Calculated properties

When S on N's site in wurtzite GaN (space group P63mc) (charge +1, C3v symmetry, atom: the defect's S, with 4 Ga as neighbours) is calculated with r2SCAN, the maximum eigenvalue of the atom's 3×3 on-site Hessian block (all other atoms frozen) is 17.2 eV/Å², the middle eigenvalue of the on-site force-constant matrix with all other atoms held fixed is 16.7 eV/Å² and the on-site force constant along the softest direction (all other atoms fixed) is 16.6 eV/Å².